First-principles data

[DFT (r2SCAN)] AgBi2F8 (C2/m, No. 12): shortest F–neighbor distance in the first coordination shell = 2.198 Å, distance from F to its farthest first-shell neighbor = 2.842 Å
[r2SCAN+D3(BJ)] CuF3 (C2/m, No. 12): shortest F–neighbor distance in the first coordination shell = 1.900 Å, distance from F to its farthest first-shell neighbor = 1.902 Å
[HSE06+D3] Br2C4F6Te (C2/c, No. 15): shortest F–neighbor distance in the first coordination shell = 1.307 Å, distance from F to its farthest first-shell neighbor = 1.337 Å